First-principles data

formula, space group, case, theory, remark, result
pristine Cu(111), -, "isopropoxodimethylaluminium adsorbed on a full inhibitor layer of butanethiol (bound by BuSH → C4H9S* + ½ H2; 6.1 per nm²), less one molecule per cell,, supercell area 1.48 nm², p_gas = 10 Pa", transition-state theory on r²SCAN+rVV10, "not checked against measurements; the inhibitors move aside, over an unknown barrier; with estimated vibrations", "log₁₀ of the equilibrium fractional surface coverage of the undissociated molecule at 250 °C, reactions excluded -5.8"
W, Im-3m, Mn on W's site at the top of the slip by 1/2[11-1] on (112), PBEsol on r²SCAN geometries, not checked against measurements; this method finds another magnetic state, segregation energy at the site closest to the fault plane (negative = bound) -0.496 eV
gaseous In(OiPr), -, name: isopropoxoindium, PBE0-D3(BJ)//ωB97X-D3(BJ), not checked against measurements, first vertical ionization energy 8.32 eV; adiabatic IE 8.06 eV; AEA 0.28 eV; negative-ion vertical detachment energy 0.33 eV
zincblende AlSb, -, "Ge(Al), defect charge +1, concentration 1e20 cm⁻³, carrier-phonon scattering not included", PBEsol (partly with r²SCAN force constants) + T-matrix and Boltzmann transport, the same calculation in r2SCAN missed its lab check on dopants that give free carriers, average mass-only phonon-defect scattering rate at 0.5 THz 0.012 ns⁻¹; average mass-only phonon-defect scattering rate at 1 THz 0.33 ns⁻¹; average mass-only phonon-defect scattering rate at 1.5 THz 6.6 ns⁻¹; average mass-only phonon-defect scattering rate at 2 THz 9.2 ns⁻¹; average mass-only phonon-defect scattering rate at 3 THz 2.3 ns⁻¹
unimolecular decomposition of HfFCl(g) to HfF(g) and Cl(g), -, -, ωB97M-V//ωB97X-D3(BJ), not checked against measurements, BDE at 0 K 5.02 eV
CH₂OH* → HCHO* + H* on the Mo/Si-terminated (110) surface of tetragonal MoSi₂, -, -, harmonic transition-state theory on optB88-vdW//rev-vdW-DF2, the same calculation in rev-vdW-DF2 missed its lab check on barriers, "log10(k1/s⁻¹), forward step, T = 200 °C 6.7; log10(k1/s⁻¹), forward step, T = 300 °C 7.8; log10(k1/s⁻¹), forward step, T = 400 °C 8.5; log10 of the reverse reaction rate per site in s⁻¹ at unit coverages and 300 °C -0.5"
N(CH₃)₃ on Al-terminated Al₃Ti(110), -, -, rev-vdW-DF2, this method missed its lab check on binding energies, "G_ads (harmonic), 10 Pa, 200 °C 0.24 eV; G_ads (harmonic), 10 Pa, 300 °C 0.49 eV; G_ads (harmonic), 10 Pa, 400 °C 0.73 eV"
gaseous RhI3, -, name: rhodium triiodide, binary-encounter-Bethe (BEB) theory on Hartree-Fock orbitals with an ωB97M-V threshold, not checked against measurements; Hartree-Fock's electronic state may differ from DFT's; a ground state's spin is unsure, ionization rate constant Kiz for Maxwellian electrons at Te = 2 eV 1.1e-15 m³/s; ionization rate constant Kiz for Maxwellian electrons at Te = 3 eV 7.4e-15 m³/s; ionization rate constant Kiz for Maxwellian electrons at Te = 5 eV 4e-14 m³/s; ionization rate constant Kiz for Maxwellian electrons at Te = 10 eV 1.7e-13 m³/s
clean InN(11-20), -, "reaction Mg (adatom) + In (top layer) → Mg (top layer) + In (adatom) (an adatom's exchange into the top layer), 1.40 nm² cell", rev-vdW-DF2//r²SCAN+rVV10, not checked against measurements, reaction energy ΔE -1.19 eV
"Si dangling bond (Ge, O, Si back bonds) near the interface in HfO₂/SiO₂/Si₀.₅Ge₀.₅(001) strained to match Si", -, "depth 0.6 Å in Si₀.₅Ge₀.₅ from interface 1, upper Si₀.₅Ge₀.₅(001)/SiO₂ interface", HSE06, one site in one model, "total spin magnetisation in charge state +1 0.00 Bohr magnetons; shortest interatomic distance from the Si atom to a bonded neighbour, O, charge state +1 1.609 angstrom; IAO atomic charge of Si for the defect in charge state +1 0.85 e"
layered hexagonal (held flat) GaN with Lu on 8.33% of the cation sites, -, "clamped to the wurtzite phase's (0001) plane at -3% biaxial strain, one quasi-random Ga44Lu4N48 cell", r²SCAN+rVV10, not checked against measurements, a-axis lattice parameter 3.125 angstrom; cell length c 5.880 angstrom
IrO₂, P4₂/mnm, "vacancy-assisted aluminum migration, substitutional on the Ir site, paired with V_Ir", r2SCAN, -, Bader atomic charge of aluminum in the transition-state configuration 2.60 e; Al magnetic moment at the saddle point 0.01 Bohr magnetons; relaxation volume at the saddle point -1.1 Å^3; shortest Al-O interatomic distance at the saddle point 1.84 angstrom
"substrate-free TiO₂ film (tetragonal rutile, P42/mnm) with (001) orientation and 5 layers of cations", -, unpassivated, HSE06 on r²SCAN+rVV10 geometries, not checked against measurements; these methods wrongly put other TiO2 phases below rutile, total energy minus that of the bulk rutile (P42/mnm) phase 919.4 meV per cation
clean silicon (001) 2×1 surface under an equibiaxial in-plane strain of −1.5%, -, "neutral Ga atom on Si's site, surface supercell of 2.29 nm²", HSE06-D3(BJ)//r²SCAN+rVV10, r2SCAN+rVV10 missed its lab check; includes a rearrangement of the surface; its electronic state is in doubt; may include the trapping of the dopant's carrier, "ΔE(9→4) between dimer rows, negative when favorable -0.36 eV; segregation energy from the ninth to the fourth atomic layer (under a dimer row), negative if favourable -0.27 eV"
gaseous CoOI2⁺, -, "quintet, rearranged, cation of: diiodooxocobalt", ωB97X-D3(BJ), -, zero-point energy correction 0.116 eV
polar orthorhombic (Pca21) HfO2 with In on 6.25% of the cation sites and compensating vacancies on 1.56% of the O sites, -, "(111) film at 0% biaxial strain, one quasi-random Hf30In2O63 cell, single domain, axis 1 the long one and 3 along the polarization as counted from fluorite", r²SCAN+rVV10, not checked against measurements, C44 92 GPa; C55 89 GPa; C66 125 GPa
IrAl, Pm-3m, "free-standing 1.06 nm thick (110) film, 5 atomic layers, with 7.9 F atoms/nm² adsorbed in an ordered layer on the top face", RPBE on rescaled r²SCAN geometries, not checked against measurements, "energy of adsorption per fluorine atom from 1/2 F₂, negative when bound, neglecting zero-point vibrations -3.15 eV"
the aqueous equilibrium [SnCl5(H2O)]⁻ + Cl⁻ ⇌ [SnCl6]²⁻ + H2O, -, -, PBE0-D3(BJ)/SMD//B3LYP-D4 with no outer waters, the same calculation in ωB97M-V/SMD missed its lab check; the method's mean absolute error on like measurements is 8.8 log units, log10 of the complex formation constant at 25 °C 5.7
"the aqueous conversion of [Ga(C2H3N3)(OH)(H2O)4]²⁺ (octahedral, singlet, ligand bound by 1 ring N, protonated at ring N) to [Ga(C2H3N3)(OH)(H2O)3]²⁺ (trigonal bipyramidal, singlet, ligand bound by 1 ring N, protonated at ring N)", -, "balanced by liquid water; ligand, in any protonation state: 1,2,4-triazole", PBE0-D3(BJ)/SMD//B3LYP-D4 with no outer waters, not checked against measurements, Gibbs energy change under standard-state conditions at 25 °C 13.9 kJ mol⁻¹
gaseous MoCl3(NEtMe)⁺, -, cation of: trichloro(ethylmethylamido)molybdenum, ωB97M-V//ωB97X-D3(BJ), -, lowest-energy spin multiplicity 2
β-Si₃N₄, -, "nearest-neighbor Oᵢ–C(N) pair, charge 0, spin 1/2, on the N site with 3 Si at a mean 1.74 Å, about Cs symmetry, nucleus: Si with 4 N at 1.73 to 1.74 Å, 4.81 Å from the atom with the most spin, mean of 2 alike", HSE06, -, atomic spin population (Voronoi partitioning) 0.003 electrons; Ns↑ − Ns↓ in the atom's PAW sphere 0.001 electrons; l = 1 component of the spin population in the atom's PAW sphere 0.001 electrons; d contribution to the site's PAW-sphere spin magnetisation 0.001 electrons
gas-phase dissociative electron attachment e⁻ + Ir(iPr-amd)(CO)2 → Ir(CO)2 + iPr-amd⁻, -, "iPr-amd: N,N'-diisopropylacetamidinato", r²SCAN-D4//ωB97X-D3(BJ), not checked against measurements, thermochemical onset at 0 K 2.73 eV
"P at the Rh(111)‖3C-SiC(111) coincidence interface, SiC being Si-terminated", -, "area per solute 0.75 nm², supercell with 4:3 surface cells, rotation angle 30°, in-plane strains in SiC of 0.7% and 0.7%", RPBE, "not checked against measurements; an idealized interface, with no sites tried inside the SiC", min E_seg vs. substitutional solute in bulk Rh (E_seg < 0: segregation favored) -0.62 eV
"OH-terminated SiO₂(101) (α-cristobalite, single silanols, 4.9 OH nm⁻²)", -, "etch step (*O)3Si(OCH3) + HF(g) → (*O)3SiF + CH3OH(g) (HF replacing OCH3), in-plane cell area of 1.63 nm²", rev-vdW-DF2//r²SCAN+rVV10, not checked against measurements, initial-state adsorption energy Ead (negative for binding) -0.69 eV; reaction energy from separated reactants to separated products -0.23 eV; reaction energy before product desorption (relative to isolated reactants) -0.83 eV; desorption energy E_des of the volatile product 0.60 eV
the reaction CH3CCHC(CH3)O* → CH3CCHCCH3* + O* on Al/Ni-terminated NiAl(110), -, -, harmonic transition-state theory on r²SCAN+rVV10//rev-vdW-DF2, the same calculation in rev-vdW-DF2 missed its lab check on barriers, "log10(k1/s⁻¹), forward step, T = 200 °C 9.8; log10(k1/s⁻¹), forward step, T = 300 °C 10.4; log10(k1/s⁻¹), forward step, T = 400 °C 10.9; log10 of the reverse reaction rate per site in s⁻¹ at unit coverages and 300 °C 4.9"
"aminated monoclinic HfO2(001), with 3.8 bridging NH2 and 3.8 bridging OH per nm²", -, "etch step *Hf + *NH2 + HI(g) → *Hf-I + NH3(g) (HI turning NH2 into NH3), 1.06 nm² cell", r²SCAN+rVV10, "not checked against measurements; a better way to the gas may need less; no saddle was found; the surface is metastable, as it has a lower form", overall activation barrier including product desorption (maximum energy increase from any state to a subsequent one) 1.23 eV
wurtzite ZnO with Sn on 4.17% of the cation sites and compensating vacancies on 4.17% of the cation sites, -, "stress-free, one quasi-random Zn44Sn2O48 cell", HSE06, this method missed its lab check, calculated energy band gap (counting any defect levels) 2.19 eV
rutile TiO2 with 1 Ga for Ti and 1 V for Ti in 8 formula units, -, "lowest arrangement found, stress-free, space group P1, the ideal rutile cell's axes a ≤ b, single domain at 0 K and fixed strain", LDA, "the same calculation in r2SCAN+rVV10 missed its lab check; the cell is polar, so this may be a frozen ferroelectric's response; undoped rutile TiO2 comes out much too soft", smallest eigenvalue of the static dielectric tensor 52.5; intermediate principal component of the diagonalized static dielectric tensor 66.2; static dielectric constant εs (largest principal component) 79.5
bare TiN(100) slab, -, "reaction HfCp(OMe)3 → C8H13HfO3* + H* (by C-H scission, with the H going to the surface's N; HfCp(OMe)3 = (cyclopentadienyl)trimethoxohafnium), supercell area of 1.16 nm²", r²SCAN+rVV10, this method missed its lab check on barriers; crowded by its periodic images, reaction barrier from the adsorbed state 1.16 eV; TS energy relative to separated reactants -2.25 eV
amorphous InGaZnO4, -, "Zn atom (bonded to 5 O; 3.02 Å from the defect) at an O vacancy (charge 0; the missing O was bonded to 3 In and 1 Zn; nearest metals Zn at 1.6 Å, In at 2.0 Å, In at 2.3 Å, In at 2.5 Å and Zn at 3.0 Å)", HSE06 on r²SCAN geometries, such values missed their lab check; a learned potential made the glass, C_Q(⁶⁷Zn) 19.4 MHz
Ir(CH₂CHCH₂)* dissociation to Ir(CH₂CCH₂)* + H* at the (111) surface of iridium, -, -, r²SCAN+rVV10//rev-vdW-DF2, this method puts whole depositions too far uphill, reaction energy at infinite separation of the adsorbed species 0.31 eV
4H-SiC (P63mc) with P on 2.78% of the Si sites (1.3×10²¹ cm⁻³), -, "periodic array of neutral dopants, site beside 4 C (quasi-cubic), at the undoped r2SCAN lattice, site symmetry 3m, no spin-orbit coupling", HSE06 on r²SCAN geometries, "not checked against measurements; another form is close in energy, and other methods may prefer it", Fermi energy measured from the bottom of the conduction band in the dopant-free host with as many added electrons and a uniform neutralizing background 0.384 eV